According to DFT-PBE, Al2O6PbZr (R32, No. 155) has a reciprocal of the direction-averaged inverse hole effective mass of 1.361 m0.